Zn3Cu (space group P63/mmc) | PET-MAD-S 1.6 (machine-learned potential) | energy of formation: -0.10 eV per atom [observed: Zn3Cu (phase not stated): formation enthalpy = -30.1 kJ/mol, or -0.0781 eV/atom (298 K)]
tetragonal AlScZr<sub>2</sub> intermetallic (space group #99) | MACE-MPA-0 (machine-learned potential) | energy of formation: -0.21 eV per atom
tetragonal scandium gallium nitride (Sc<sub>4</sub>Ga<sub>2</sub>N) (space group #139) | HSE06 | energy of formation: -0.99 eV per atom
tetradymite-type Te<sub>2</sub>Bi<sub>2</sub>Se | r²SCAN+D3(BJ) | energy of formation: -0.34 eV per atom [observed: formation enthalpy = -112 kJ/mol]
monoclinic Re<sub>3</sub>S<sub>3</sub>SeTe<sub>2</sub> (space group #8) | HSE06+D3(BJ) (remark: doubtful: it includes the strain energy of another functional's geometry) | energy of formation: -0.27 eV per atom
orthorhombic lead mercury sulfide (PbHg<sub>4</sub>S<sub>5</sub>) (space group #44) | HSE06 | energy of formation: -0.26 eV per atom
orthorhombic Ti<sub>3</sub>MoIr<sub>2</sub> intermetallic (space group #65) | HSE06 | energy of formation: -0.90 eV per atom
ZrNbAlC (space group P63mc) | MACE-MPA-0 (machine-learned potential) | energy of formation: -0.62 eV per atom
monoclinic Cd<sub>2</sub>Si<sub>2</sub>PAs<sub>3</sub> (space group #5) | vdW-DF-cx (remark: doubtful: it includes the strain energy of another functional's geometry) | energy of formation: -0.09 eV per atom
triclinic sodium lithium tin oxide (Na<sub>3</sub>LiSn<sub>2</sub>O<sub>6</sub>) (space group #1) | PBEsol | energy of formation: -1.72 eV per atom
K2PbZrTe4 (space group P2/m) | PBEsol | energy of formation: -0.84 eV per atom
rhombohedral zirconium molybdenum titanium telluride (ZrMoTiTe<sub>6</sub>) (space group #146) | vdW-DF-cx (remark: doubtful: it includes the strain energy of another functional's geometry) | energy of formation: -0.52 eV per atom